Simulation summary

PhSH adsorbed on α-cristobalite SiO2(101) with 2.4 OSiMe3 and 2.4 OH per nm², coverage 0.61 × 10¹⁴ cm⁻², molecular state by r2SCAN+rVV10 (remark: distant slab atoms move, so it may depend on the cell's size; one of several forms of this termination) -> distortion energy of the surface on adsorption 0.10 eV, adsorbate preparation energy 0.03 eV, adsorbate-surface interaction energy relative to the deformed fragments -0.80 eV, non-local van der Waals contribution to the adsorption energy -0.40 eV
an isolated pair of neutral Mg and Pb atoms, lowest electronic state found, head-on collision, by centre-of-mass energy by scalar-relativistic ωB97M-V (remark: not checked against measurements; lacks spin-orbit coupling, which matters here) -> distance of closest approach r_0 at E = 1 eV 2.161 Å, distance of closest approach r_0 at E = 3 eV 1.965 Å, distance of closest approach r_0 at E = 10 eV 1.665 Å, distance of closest approach r_0 at E = 30 eV 1.363 Å, distance of closest approach r_0 at E = 100 eV 1.061 Å
single N-for-O substitution in an amorphous oxide with cation composition In:Ga:Zn = 1:3:2, O site originally coordinated by two Ga at 1.82 and 1.83 Å and one Zn at 1.99 Å by DD-PBE0 (remark: a learned potential made the glass; not checked against measurements, and a related check on crystals missed; a single hole may be bound too weakly; one site in one model) -> effective electron–electron correlation energy U 0.13 eV
In2O3 in the amorphous phase, O atom (neighbours In at 2.08 Å (which has 4 O), In at 2.19 Å (4 O), In at 2.24 Å (5 O), In at 2.29 Å (7 O); 2.55 Å from the defect) at an O vacancy (charge 0; the missing O was bonded to 3 In; nearest metals In at 1.8 Å, In at 1.8 Å, In at 2.5 Å, In at 3.4 Å and In at 3.7 Å), 1 eV broadening applied, energy calibrant: measured ZnO peak by LAK with a full core hole on r2SCAN geometries (remark: such values missed their lab check; a learned potential made the glass) -> X-ray absorption onset E_onset at the O K edge (0.25 Mb criterion) 530.91 eV, spectral centroid E_c of the oxygen K-edge absorption in the range 528 to 548 eV 538.26 eV, O K-edge XAS peak position (1st of 3 peaks) 533.6 eV, E_peak (O K-edge XAS, 2nd of 3 peaks) 540.8 eV, position of the 3rd of 3 oxygen K-edge X-ray absorption peaks 544.1 eV
Si(111) with a monolayer of Cl (one on each outermost Si atom), etch step (*Si)3SiCl + HF(g) → (*Si)3SiF + HCl(g) (HF replacing Cl), simulation cell of 1.15 nm² by r2SCAN+rVV10 (remark: this method missed its lab check on barriers; a higher saddle may lie on the way) -> E(TS) − E(adsorbed reactants) 1.43 eV, transition-state energy relative to the separated reactants 1.26 eV, backward activation energy E_a,b (adsorbed products as reference) 1.63 eV
bare Mo(110), (dimethylamino)dimethyl(octyl)silane adsorbed, 1.54 nm² cell, gas at 10 Pa by transition-state theory on r2SCAN+rVV10 (remark: crowded by its periodic images) -> log₁₀ of the equilibrium fractional surface coverage of the undissociated molecule at 250 °C, reactions excluded 0.0
Al (Fm-3m), free-standing 0.4 nm thick (100) film, 2 atomic layers, 300 K, current along [011] by PBEsol on rescaled r2SCAN geometries (remark: not checked against measurements) -> ballistic conductance normalised to width 8.49 G₀/nm, Sharvin conductance per unit cross section G_Sh/A 1.64 ×10¹⁵ S/m², ballistic conductance per unit area normalised by its bulk value 1.12, CRTA conductivity divided by the bulk value at identical τ 0.977
Ga2O3 in the amorphous phase, 19 O atoms (those within 4 Å of the defect) at an O vacancy holding one H (charge -1; as H on metal; the missing O was bonded to 4 Ga; nearest metals Ga at 1.2 Å, Ga at 1.5 Å, Ga at 3.2 Å, Ga at 3.4 Å and Ga at 3.4 Å) by r2SCAN (remark: not checked against measurements; a learned potential made the glass; metals trap two of the electrons, and in HSE06 such forms are almost never as stable as charge +1; without the cell's charged background, about 0.2 eV higher per unit of positive charge) -> mean initial-state ΔE_B(O 1s) relative to the same atoms with no defect -0.07 eV
3R-MoS2, Fe interstitial (Fe_i) by DD-RSH-CAM (remark: a lower state may be missing; may be too deep; less sure for a partly filled d or f shell; a less sure level; this method missed its lab check) -> ε(2+/+) − E_v 0.86 eV, E_c − ε(2+/+) 0.52 eV
BeO (P63mc), I2 stacking fault on (0001), under 3% tensile strain along the plane's normal, counting the work against that constant stress by r2SCAN -> expansion normal to the fault plane 0.006 Å, fault-induced potential step ΔV (electron potential energy), crossing towards the cation face -0.196 eV
shorted KNbO3-based FeCAP (P4mm phase, (001) orientation) with Au(001) electrodes, 17 cation planes thick, ending in NbO2, fcc Au strained to fit the film, abrupt single-domain model, planes counted from the interface that the polarization points away from by r2SCAN+rVV10 (remark: not checked against measurements) -> LDOS at E_F (cation plane 7) 0.18 per eV per cation, LDOS at E_F (cation plane 8) 0.0035 per eV per cation, LDOS at E_F (cation plane 9) 0.36 per eV per cation, LDOS at E_F (cation plane 10) 0.0066 per eV per cation, LDOS at E_F (cation plane 11) 0.65 per eV per cation, LDOS at E_F (cation plane 12) 0.010 per eV per cation
bare Rh(111), N atom (in C6H18N3Si; bonded to 2 C and Si) of reacted SiH(NMe2)3 (split into C6H18N3Si (on Rh) and H (on Rh)), coverage 1.01 per nm² by r2SCAN ΔSCF on r2SCAN+rVV10 geometries (remark: its lab check passed, but had no case like this; other products may be lower; the hole is probably overscreened in this small cell) -> N 1s core-level binding energy relative to E_F (calibrated against one experimental peak) 398.37 eV
a-InZnO (In:Zn = 1:2), Zn atom (bonded to 4 O; 3.13 Å from the defect) at an O vacancy (charge +2; the missing O was bonded to 4 In; nearest metals In at 2.1 Å, In at 2.2 Å, In at 2.4 Å, In at 2.8 Å and Zn at 3.0 Å) by LAK on r2SCAN geometries (remark: such values missed their lab check; a learned potential made the glass; includes a lasting rearrangement of the glass; the sign means little, as η is near 1) -> nuclear quadrupole coupling constant C_Q of ⁶⁷Zn -12.5 MHz
single Ar atom interacting with a free-standing graphene sheet with one C vacancy, noncovalently adsorbed by r2SCAN+rVV10 -> out-of-plane distance from the sheet's midplane 3.27 Å, distance to the centre of the defect measured parallel to the sheet 0.56 Å, net Bader charge of argon 0.00 e, distance d(Ar–C) from the guest Ar to the sheet's closest C 3.45 Å, maximum atomic displacement in the sheet 0.04 Å, total magnetic moment 2 μ_B
melt-quenched amorphous InGaZnO4 (quench rate 270 K/ps), Ga atom (bonded to 4 O; 3.36 Å from the defect) at interstitial H (charge +1; as a hydroxyl; nearest metals Ga at 2.3 Å, Ga at 2.5 Å, In at 3.2 Å, Ga at 3.4 Å and In at 3.5 Å) by HSE06 on r2SCAN geometries (remark: such values missed their lab check; a learned potential made the glass; includes a lasting rearrangement of the glass) -> ⁷¹Ga quadrupole coupling C_Q (eQV_zz/h) 21.3 MHz
a-HfO2 with an OH site density of 6.7 sites/nm², reaction O-H* + SiMe3(NHSiMe3) → O-SiMe3* + SiMe3(NH2) (SiMe3(NHSiMe3) = hexamethyldisilazane), at a gas pressure of 10 Pa, in a 1.19 nm² simulation cell by transition-state theory on ωB97M-V//r2SCAN+rVV10 (remark: not checked against measurements; one patch of a glass that a learned potential made) -> E_a for desorption of the gaseous product (Arrhenius, 250 °C) 0.91 eV, log10 k_des (k_des in s⁻¹) for the gaseous product at 250 °C 10.2
Cu (Fm-3m), Cl on Cu's site at the extrinsic stacking fault on (111) by r2SCAN -> Bader charge on Cl at the site closest to the fault plane -0.60 e, d_NN(Cl), site closest to fault plane 2.599 Å, Bader charge on Cl in the bulk-like region far from the fault -0.60 e, shortest interatomic distance to Cl at a site far from the fault 2.6 Å, relaxation volume far from the fault 8.6 Å^3
an isolated pair of neutral Nb and Pt atoms, lowest electronic state found, relative to the separate atoms by scalar-relativistic LDA (remark: not checked against measurements; lacks spin-orbit coupling, which matters here) -> interatomic potential at 1.1 Å 143.6 eV, interatomic potential at 1.2 Å 86.72 eV, interatomic potential at 1.3 Å 51.23 eV, interatomic potential at 1.4 Å 28.77 eV, interatomic potential at 1.5 Å 14.69 eV, interatomic potential at 1.6 Å 5.885 eV
Sc3RuC4 (C2/m, #12), r2SCAN-relaxed structure, b < c < a by LAK + Boltzmann transport with a constant relaxation time (remark: the same calculation in r2SCAN missed its lab check on Hall coefficients for a constant mean free path; the mean Hall coefficient's sign depends on the scattering that is assumed; so anisotropic that a polycrystal's value can lie far from the mean) -> ordinary Hall effect (OHE) coefficient averaged over orientations at 295 K (weak field, negative for electrons) 5.29 ×10⁻¹⁰ m³/C
amorphous Ga-Zn oxide (Ga:Zn = 2:1), O atom (bonded to 2 Ga and 1 Zn at 1.82 to 1.96 Å), defect-free, quenched sample 2 by r2SCAN with semicore states (remark: such values missed their lab check; a learned potential made the glass) -> C_Q(¹⁷O) 5.13 MHz
Ca+Ta co-substituted GaN in the zinc blende structure (cation site fractions: Ca 16.7%, Ta 8.33%), cell and ions relaxed to zero stress, single Ga36Ca8Ta4N48 SQS cell by r2SCAN (remark: not checked against measurements) -> total energy relative to the wurtzite structure 89.4 meV per formula unit
aqueous cleavage of the Si-Si bond of Si(OH)-Si under the dimer of a nine-atom cage cut from Si(100) and capped with H (a cluster model of silicon) by water, 3 additional explicit water molecules, pure water, associative pathway, not the lowest one found by LC-ωPBE-D3(BJ)/SMD//B3LYP-D4 (remark: this method missed its lab check) -> Gibbs free energy barrier at 25 °C (largest rise from the reactants or any preceding minimum) 103.9 kJ/mol
gaseous HfCpBr, name: bromo(cyclopentadienyl)hafnium by ωB97X-D3(BJ) (remark: a ground state's spin is unsure) -> zero-point energy E_ZP 2.303 eV
Si-terminated IrSi(011) with adsorbed cyclo[C(CH2CH3)CH2CH2CH2CH] (axes b < a < c) by r2SCAN+rVV10//rev-vdW-DF2 (remark: the same calculation in rev-vdW-DF2 missed its lab check on binding energies) -> harmonic Gibbs free energy of adsorption at 10 Pa and 200 °C -0.02 eV, harmonic Gibbs free energy of adsorption at 10 Pa and 300 °C 0.27 eV, harmonic Gibbs free energy of adsorption at 10 Pa and 400 °C 0.56 eV